Calculated properties

Compound & System & Method & Remark & Result \\
\hline
non-crystalline SiO$_2$ with 4.1 surface OH groups per square nanometer & reaction [C7H18NO2Si]* + Ru(tmm)(CO)3 → [C7H18NO2Si]Ru(tmm)(CO)2* + CO (Ru(tmm)(CO)3 = tricarbonyl(trimethylenemethane)ruthenium) at a full inhibitor layer of (3-aminopropyl)triethoxysilane (bound by APTES + H* → SiC7H18NO2* + C2H6O; 1.4 per nm²), 1.45 nm² cell & rev-vdW-DF2//r2SCAN+rVV10 & not checked against measurements; an unconfirmed saddle; one patch of a glass that a learned potential made; other bonds change too; the slab has a lower form & transition-state energy (relative to the separated reactants) 1.02 eV; activation barrier (from the adsorbed state) 1.56 eV \\
clean (110) facet of W & reaction Mo(NtBu)2(NMe2)2 → Mo(NtBu)(NMe2)2* + NtBu* (Mo(NtBu)2(NMe2)2 = bis(tert-butylimido)bis(dimethylamido)molybdenum) at a full inhibitor layer of trimethoxy(propyl)silane (bound by Si(nPr)(OMe)3 → SiC5H13O2* + CH2O* + ½ H2; 2.0 per nm²), less one molecule per cell,, 1.48 nm² cell & rev-vdW-DF2//r2SCAN+rVV10 & not checked against measurements; a higher saddle may lie on the way; the reference layer relaxed to a lower form & transition-state energy (relative to the separated reactants) 0.35 eV; activation barrier (from the adsorbed state) 1.70 eV; shift of the transition-state energy by the inhibitor (inhibited less uninhibited surface, each at its best site) 4.80 eV \\
clean (0001) facet of Ru & reaction [C6H6N]* + Ru(dmbd)(CO)3 → [C6H6N]Ru(dmbd)(CO)2* + CO (Ru(dmbd)(CO)3 = tricarbonyl(2,3-dimethylbutadiene)ruthenium) at a full inhibitor layer of aniline (bound by aniline → C6H6N* + ½ H2; 1.9 per nm²), 1.57 nm² cell & optB88-vdW//r2SCAN+rVV10 & not checked against measurements; from a constrained structure, not a true saddle & transition-state energy (relative to the separated reactants) -0.29 eV; activation barrier (from the adsorbed state) 0.66 eV \\
non-crystalline Al$_2$O$_3$ with 7.2 surface OH groups per square nanometer & reaction O-H* + MoO2Cl2 → O-MoO2Cl* + HCl at a full inhibitor layer of ethanol (bound by EtOH + OH* → C2H5O* + H2O; 5.4 per nm²), 1.11 nm² cell & r2SCAN+rVV10 & not checked against measurements; one patch of a glass that a learned potential made; the slab has a lower form & transition-state energy (relative to the separated reactants) -0.38 eV; activation barrier (from the adsorbed state) 0.52 eV; reaction energy (from the separated reactants to the adsorbed products) -0.41 eV; reaction energy (from the separated reactants to the separated products) -0.62 eV \\
clean (111) facet of Cu & reaction [C4H10O3P]* + HfCp(NMe2)3 → NMe2* + [C4H10O3P]Hf(C5H5)(NMe2)2* (HfCp(NMe2)3 = (cyclopentadienyl)tris(dimethylamido)hafnium) at a full inhibitor layer of butylphosphonic acid (bound by BuPO3H2 → PC4H10O3* + ½ H2; 5.4 per nm²), 1.48 nm² cell & optB88-vdW//r2SCAN+rVV10 & not checked against measurements; a higher saddle may lie on the way; a surface atom is drawn up, over an unknown barrier; an inhibitor lifts off the surface, over an unknown barrier; from a constrained structure, not a true saddle; the true top may be higher & transition-state energy (relative to the separated reactants) 0.01 eV; activation barrier (from the adsorbed state) 0.79 eV \\
(0001) surface of β-Si$_3$N$_4$ with 6.0 OH and 6.0 NH groups per square nanometre & reaction O-H* + Mo(C6H6)2 → O-Mo(C6H6)(C6H6·H)*, 1.50 nm² cell & ωB97M-V//r2SCAN+rVV10 & r2SCAN+rVV10 missed its lab check on barriers; a lower path may exist; a structure isn't fully relaxed; the slab has a lower form & transition-state energy (relative to the separated reactants) 0.93 eV \\
clean TiN(100) surface & reaction Mo(NtBu)2(NMe2)2 → Mo(NtBu)2(NMe2)* + NMe2* (Mo(NtBu)2(NMe2)2 = bis(tert-butylimido)bis(dimethylamido)molybdenum) at a full inhibitor layer of butanal (bound by butanal → C4H7O* + ½ H2; 5.6 per nm²), 1.78 nm² cell & r2SCAN+rVV10 & not checked against measurements; from a constrained structure, not a true saddle; the inhibitors move aside, over an unknown barrier & transition-state energy (relative to the separated reactants) 3.82 eV; shift of the transition-state energy by the inhibitor (inhibited less uninhibited surface, each at its best site) 6.84 eV \\
non-crystalline HfO$_2$ with 6.7 surface OH groups per square nanometer & reaction O-[C4H12NSi]* + HfCl4 → O-HfCl3* + [C4H12NSi]Cl at a full inhibitor layer of bis(dimethylamino)dimethylsilane (bound by SiMe2(NMe2)2 + H* → SiC4H12N* + C2H7N; 1.7 per nm²), less one molecule per cell,, 1.19 nm² cell & ωB97M-V//r2SCAN+rVV10 & not checked against measurements; from a constrained structure, not a true saddle; one patch of a glass that a learned potential made; other bonds change too & transition-state energy (relative to the separated reactants) -0.32 eV; activation barrier (from the adsorbed state) 1.91 eV \\